| crystal | case | functional | remark | number of the slab's original bonds that stay broken between surviving atoms after relaxing | number of bonds newly made in the slab between the atoms left, after relaxation |
|---|---|---|---|---|---|
| fluorinated monoclinic HfO2(-111), with 18.3 F per nm² | one impact of a neutral 25 eV Ar atom, incident at 55° from the normal, on a line that passes 1.85 Å from F 1.2 Å above the top and 0.91 Å from F 0.9 Å above the top, slab at 0 K | r²SCAN molecular dynamics | not checked against measurements; one trajectory, not a mean | 4 | 3 |